Q: What does CCSD(T)//ωB97X-D3(BJ) give for electron-impact cracking of SbFCl2 gas to SbFCl⁺ + Cl + 2e⁻ (remark: not checked against measurements)?
A: The reaction threshold energy from thermochemistry at 0 K is 11.89 eV.